Computed values

r2SCAN+rVV10 predicts that the reaction O-Si(OEt)3* → O-SiH(OEt)2* + MeCH=O (β-hydride elimination; following O-H* + Si(OEt)4 → O-Si(OEt)3* + EtOH; the grafted Si is bonded to one O of the surface) on α-cristobalite SiO2(101) with 4.9 single silanols per nm² (1.63 nm² cell) has a zero-point energy difference between transition state and initial state of -0.16 eV and a zero-point vibrational energy (ZPVE) correction to the reaction energy for forming the separated products of -0.20 eV. r2SCAN+rVV10 gives the etch step (*N)SiF3 + HF(g) + H2O(g) → *NH + H2O(g) + SiF4(g) (HF breaking the last Si-N back bond, with H2O as the proton's relay; once the site has reacted with 2 HF; the site also has a dative bond to *NH2) on (10-10) surface of β-Si3N4 terminated by NH2 (4.5 nm⁻²) and NH (4.5 nm⁻²) (1.32 nm² cell) a ZPE correction to E_a (adsorbed state → TS) of -0.06 eV, a zero-point correction to the barrier measured from the separated reactants of 0.10 eV, a ZPE correction to the coadsorption energy of both molecules before reaction of 0.16 eV and a zero-point energy correction to the reaction energy from separated reactants to separated products of 0.04 eV. r2SCAN+rVV10 gives the reaction I* + H* → HI(g) (recombinative desorption) at the two atoms of one dimer (Si-I and Si-H) on otherwise Cl-covered Si(001)-2×1 (2.36 nm² cell) (remark: the saddle may be that of another motion) a ZPE correction to the forward activation energy of -0.07 eV. r2SCAN+rVV10 gives the reaction Sn (adatom) + Si (top layer) → Sn (top layer) + Si (adatom) (an adatom's exchange into the top layer) on clean Si(001)-2×1 at an in-plane strain of +1.5% (2.44 nm² cell) (remark: its electronic state is in doubt) a zero-point energy difference between transition state and initial state of -0.01 eV. r2SCAN+rVV10 gives the reaction H2 → H* + H* (dissociative adsorption) on W(110), with half a layer of O in threefold hollows (2×1) (1.13 nm² cell) a zero-point vibrational energy (ZPVE) correction to the barrier height, measured from the adsorbed state of 0.03 eV, a difference in zero-point energy between the transition state and the separated reactants of 0.06 eV, a ΔE_ZPE of adsorption, prior to reaction of 0.03 eV and a ΔZPE of reaction (separated reactants → product) of 0.07 eV. r2SCAN+rVV10 gives the reaction H2S → SH* + H* (dissociative adsorption) on bare Ge(100) surface with buckled (asymmetric) dimers ordered p(2×2) (1.28 nm² cell) a zero-point vibrational energy (ZPVE) correction to the barrier height, measured from the adsorbed state of -0.10 eV, a difference in zero-point energy between the transition state and the separated reactants of -0.02 eV, a ΔE_ZPE of adsorption, prior to reaction of 0.07 eV and a ΔZPE of reaction (separated reactants → product) of 0.04 eV. r2SCAN+rVV10 gives the etch step (*Si)GeF3 + HF(g) + H2O(g) → *SiH + GeF4(g) + H2O(g) (HF breaking the last Ge-Si back bond, with H2O as the proton's relay; once the site has reacted with 2 HF) on (2×1) Si0.5Ge0.5(100) with one hydrogen atom chemisorbed on each atom of the surface dimers (at the Ge that starts bonded to F at 1.73, F at 1.75, F at 1.75 and Si at 2.39 Å, whose 2.39 Å bond breaks, 1.22 nm² cell) (remark: one random arrangement of the alloy) a ZPE correction to E_a (adsorbed state → TS) of -0.10 eV, a zero-point correction to the barrier measured from the separated reactants of 0.07 eV and a ZPE correction to the coadsorption energy of both molecules before reaction of 0.17 eV. r2SCAN+rVV10 gives the reaction O-H* + O-Zr(NMe2)3* → (O)2Zr(NMe2)2* + HNMe2 (later ligand exchange; following O-H* + Zr(NMe2)4 → O-Zr(NMe2)3* + HNMe2; the grafted Zr is bonded to two O and one OH of the surface) on OH-terminated amorphous Ta2O5 (4.7 OH/nm²) (1.27 nm² cell) (remark: one patch of a glass that a learned potential made; the proton has already passed before the step; the saddle may be that of another motion; the starting fragment isn't quite the equation's) a zero-point-energy correction to the energy barrier from the initial state of the path of -0.06 eV. r2SCAN+rVV10 gives the reaction Sb(CH3)3(g) → Sb(CH3)2* + CH3* (dissociative adsorption; Sb(CH3)2 goes to the Sb atom and CH3 to the In atom) at two bonded surface atoms (bare In and bare Sb) on clean InSb(110) surface (1.80 nm² cell) a zero-point vibrational energy (ZPVE) correction to the barrier height, measured from the adsorbed state of -0.04 eV, a difference in zero-point energy between the transition state and the separated reactants of 0.01 eV, a ΔE_ZPE of adsorption, prior to reaction of 0.05 eV and a ΔZPE of reaction (separated reactants → product) of 0.00 eV. r2SCAN+rVV10 predicts that the ligand transfer F* + TiCl4 → Cl* + TiFCl3, which hands Cl to a top Sc atom (originally bonded to 5 F; already with 1 Cl in place of as many F) on ScF3(100) at its fivefold site (1.62 nm² cell) (remark: other bonds change too; the saddle covers only part of the step) has a ΔZPE of activation from the adsorbed state of 0.00 eV and a ΔZPE‡ (separated reactants → TS) of 0.03 eV. r2SCAN+rVV10 predicts that the reaction O-TiCl3* + H2O → O-TiCl2(OH)* + HCl (co-reactant's ligand exchange; following O-H* + TiCl4 → O-TiCl3* + HCl; the grafted Ti is bonded to one O and two OH of the surface) on hydroxylated α-Al2O3(0001) slab carrying 15.3 bridging OH groups per square nanometre (1.37 nm² cell) has a ΔZPE (adsorbed reactants → transition state) of -0.01 eV, a zero-point vibrational energy (ZPVE) correction to the transition state energy with respect to the isolated reactants of 0.08 eV, a ΔE_ZPE for reactant adsorption before reaction of 0.09 eV and a zero-point energy correction to the reaction energy (separated reactants to separated products) of -0.07 eV. r2SCAN+rVV10 gives the etch step *GaF + HF(g) → *GaF-F + H (on 1 P) (HF splitting its H-F bond; once the site has reacted with 1 HF) on bare GaP(110) (1.25 nm² cell) a ΔZPE of activation from the adsorbed state of -0.08 eV, a ΔZPE‡ (separated reactants → TS) of -0.06 eV and a zero-point vibrational energy correction to the adsorption energy before reaction of 0.02 eV. r2SCAN+rVV10 predicts that the reaction O-H* + O-HfCl3* → (O)2HfCl2* + HCl (later ligand exchange; following O-H* + HfCl4 → O-HfCl3* + HCl; the grafted Hf is bonded to one O and one OH of the surface) on OH-terminated amorphous HfO2 (6.7 OH/nm²) (1.19 nm² cell) (remark: one patch of a glass that a learned potential made) has a zero-point energy difference between transition state and initial state of -0.13 eV. r2SCAN+rVV10 gives the ligand transfer F* + AlCl2(CH3) → Cl* + AlFCl(CH3), which hands Cl to a top Li atom (originally bonded to 5 F) on LiF (100) (1.18 nm² cell) a ΔZPE of activation from the adsorbed state of 0.02 eV, a ΔZPE‡ (separated reactants → TS) of 0.03 eV, a zero-point vibrational energy correction to the adsorption energy before reaction of 0.01 eV and a zero-point energy correction to the reaction energy, from separated reactants to separated products of 0.00 eV. r2SCAN+rVV10 predicts that the reaction CH3* + H* → CH4(g) (recombinative desorption) at two bonded surface atoms (Ga-CH3 and Bi-H) on otherwise clean GaAs(110) (1.35 nm² cell) has a zero-point energy difference between transition state and initial state of -0.03 eV and a zero-point vibrational energy (ZPVE) correction to the reaction energy for forming the separated products of 0.07 eV.